DFT results

Formula & Theory & Remark & Result \\
\hline
molybdenum-aluminum-silicon glass (49 at.% Mo, 22 at.% Al and 29 at.% Si) & r2SCAN & a learned potential made the glass & density 6.822 g/cm³; mean coordination 12.1; mean bond length 2.770 Å; formation energy -0.114 eV/atom \\
amorphous Zn-In-Ga-Sn-O (cation ratio Zn:In:Ga:Sn = 70:13:10:7) & r2SCAN with HSE06's shift & a learned potential made the glass & refractive index at 633 nm 2.050 \\
amorphous Ge/W-doped TeO2 (7 cation % Ge and 5 cation % W) & r2SCAN & a learned potential made the glass & static dielectric constant 22.9 \\
amorphous Al-Nb-O (cation ratio Al:Nb = 53:47) & r2SCAN with HSE06's shift & a learned potential made the glass & computed Tauc gap 4.38 eV; refractive index at 633 nm 1.981 \\
amorphous Al-Si-O (cation ratio Al:Si = 57:43) & HSE06 & a learned potential made the glass & computed gap with tail states 5.64 eV \\
amorphous ITZO (Zn:Sn:In = 80:12:8) & r2SCAN & a learned potential made the glass & static dielectric constant 13.1 \\
amorphous Ga-In-W-O (cation ratio Ga:In:W = 50:31:19) & r2SCAN & a learned potential made the glass & static dielectric constant 11.9 \\
amorphous Ta-Ge-O (cation ratio Ta:Ge = 62:38) & r2SCAN+rVV10 & a learned potential made the glass & density 6.163 g/cm³; Young's modulus 74.2 GPa; mean coordination of the cations 5.04; mean bond length 1.883 Å; formation energy -2.57 eV/atom \\
amorphous Si31.2La10.4O19.3N39.1 & r2SCAN with HSE06's shift & a learned potential made the glass & refractive index at 633 nm 2.046 \\
amorphous Zr-Ta-Al-O (cation ratio Zr:Ta:Al = 59:34:7) & r2SCAN+rVV10 & a learned potential made the glass & density 6.219 g/cm³; Young's modulus 116 GPa; mean coordination of the cations 6.09; mean bond length 2.064 Å; formation energy -3.38 eV/atom \\
amorphous Sn15Ge14Te71 & r2SCAN+rVV10 & a learned potential made the glass & density 5.703 g/cm³; Young's modulus 21.2 GPa; mean coordination 2.75; mean bond length 2.835 Å; formation energy 0.000213 eV/atom \\
amorphous Al65Si35 oxynitride with 48% N & r2SCAN with HSE06's shift & a learned potential made the glass & computed Tauc gap 4.81 eV; refractive index at 633 nm 1.858 \\
amorphous Si18.2Al15.7Ca8.5O36.3N21.3 & r2SCAN & a learned potential made the glass & static dielectric constant 8.95 \\
amorphous Ge25Sb20Si7Te48 & r2SCAN+rVV10 & a learned potential made the glass & density 5.391 g/cm³; Young's modulus 24.1 GPa; mean coordination 2.91; mean bond length 2.725 Å; formation energy 0.0588 eV/atom \\
amorphous Sb20S48Se32 & r2SCAN & a learned potential made the glass & static dielectric constant 13.6 \\
amorphous Sb10Se90 & r2SCAN+rVV10 & a learned potential made the glass & density 4.442 g/cm³; Young's modulus 13.3 GPa; mean coordination 2.14; mean bond length 2.446 Å; formation energy 0.0393 eV/atom \\